crystal	space group	theory	remark	E_f [eV/atom]
TlInPAs	Pmm2, #25	DFT-r2SCAN	-	-0.1
SnZnS₂	P6̄m2, #187	PW91	doubtful: it includes the strain energy of another functional's geometry	-0.4
Sn₂S₂SeTe	P3m1, #156	PBE+D3(BJ)	-	-0.3
Bi₃SbSe₃Te₃	R3m, #160	DFT (LDA)	doubtful: it includes the strain energy of another functional's geometry	-0.3
CrTiNbN₃	P3m1, #156	optB88-vdW	doubtful: it includes the strain energy of another functional's geometry	-1.5
ordered HfSi₀.₅Ge₀.₅	Pmmm, #47	DFT-PBE	-	-0.5
Ni3Al4	Cm	DFT-r2SCAN	doubtful: it includes the strain energy of another functional's geometry	-0.4
GaAl₂P₂As	P3m1, #156	DFT-PBEsol	-	-0.5
Cd₃SSe₂	I4̄m2, #119	revPBE+D3(BJ)	-	-0.6
PdSe	Fm3̄m, #225	DFT-PBEsol	-	-0.2
GaAl₂B₂N₅	R3m, #160	DFT-PBEsol	-	-0.9
In₃GaP₃Sb	Pm, #6	DFT-PBEsol	-	-0.1